With transition-state theory on r2SCAN+rVV10, we obtain for the reaction Cl* + HfCp(NMe2)3 → NMe2* + Hf(C5H5)Cl(NMe2)2 (HfCp(NMe2)3 = (cyclopentadienyl)tris(dimethylamido)hafnium) on chlorinated (1̄11) face of monoclinic-phase HfO₂ with 2.3 singly coordinated and 6.9 bridging Cl ligands per nm² (1.31 nm² supercell, gas pressure 10 Pa) (remark: not checked against measurements; includes the strain of a crowded layer) a −kB d ln k_des/d(1/T) of the gaseous product at 250 °C of 0.61 eV, a log10 of the prefactor of desorption of the gaseous product in s⁻¹ at 250 °C of 18.0 and a log10(k_des/s⁻¹) of the gaseous product at 250 °C of 12.1.